First-principles data

We ran r2SCAN on Er6Cu6BeSi5 [P31m] and found that its shear modulus is 64 GPa and its Young's modulus is 159 GPa.